(11-20)-oriented InGa2B2Sb5 surface (space group R3m), 8.2 Å thick
functional: hybrid DFT (HSE06)
ionization potential: 4.9 eV

PbC4O4 (space group I41/amd), neutral O interstitial, 36-atom cell, from the pure elements
functional: mBEEF
remark: doubtful: it includes the strain energy of another functional's geometry
formation energy: 2.4 eV